First-principles data

Within MACE-MPA-0 (machine-learned potential), NaLi2MoF6 in R-3 (-3% uniaxial strain along [0001]) is found to have a lowest zone-center optical phonon frequency (negative if imaginary) of 107.7 cm⁻¹. Within DFT-PBEsol, orthorhombic CdZn₄S₄Se in Imm2, #44 (remark: without LO-TO splitting) is found to have a top zone-centre optical mode of 321 cm⁻¹. Within TM, Ti2NbCuAl4 in Pmmm is found to have a DOS near EF (about ±0.2 eV) of 0.496 states/eV per atom. PdZn3 in P63/mmc was studied in r²SCAN+SOC, where its formation energy equals -0.35 eV/atom. Within DFT-r2SCAN, orthorhombic Li₃CoO₄ in Cmmm, #65 (remark: not the ground state; without LO-TO splitting) is found to have a top zone-centre optical mode of 671 cm⁻¹. Within DFT-HSE06, trigonal In₃BN₃P in P3m1, #156 (remark: doubtful: it includes the strain energy of another functional's geometry) is found to have a formation energy of -0.02 eV/atom. Within WC, cubic LiAu₂Sn in Fm3̄m, #225 (remark: doubtful) is found to have a mean Fermi speed of 10.11 10⁵ m/s. tetragonal Cu₂ZnSiO₄ in I4̄, #82 was studied in DFT-HSE06 (remark: doubtful), where its calculated Eg^dir equals 1.396 eV. tetragonal Ta₄W₃ in I4/mmm, #139 was studied in MACE-MPA-0 (machine-learned potential), where its formation energy equals -0.10 eV/atom. zinc-blende GaAs in F-43m (+4.5% uniaxial strain along [001]) was studied in DFT-HSE06, where its calculated E_gap equals 1.07 eV. Measurements on unstrained GaAs (F-43m) find a band gap of 1.42 eV (300 K). Within DFT (LDA), triclinic ZnPbSn₂P₃Sb in P1, #1 is found to have a formation energy of 0.05 eV/atom. Rh3Co2 in I4/mmm was studied in PBEsol+SOC, where its total magnetic moment per atom equals 0.69 μB per atom. orthorhombic Ti₂PtAl₅ in Cmmm, #65 was studied in EAM (force field), where its lowest zone-center optical phonon frequency (negative if imaginary) equals 72.02 cm⁻¹. Within DFT-r2SCAN, monoclinic Cs₄H₄TeS₃ in Cm, #8 (remark: doubtful) is found to have a hole effective mass mh* harmonically averaged over directions of 1.695 mₑ. rhombohedral MgBe₂Zn₂Te₅ in R3m, #160 was studied in PET-OMAD-S (machine-learned potential), where its formation energy equals -0.42 eV/atom. Within SevenNet-l3i5 (machine-learned potential), orthorhombic TaW₂MoCo₂ in Fmm2, #42 is found to have a Voigt–Reuss–Hill shear modulus of 67.30 GPa, an aggregate Young's modulus Y (VRH) of 186.1 GPa, a ν (Hill average) of 0.383, a speed of sound (longitudinal, polycrystalline) of 4.930 km/s, a transverse sound velocity vt of the polycrystalline aggregate of 2.150 km/s and a Debye temperature from elastic constants of 296.5 K.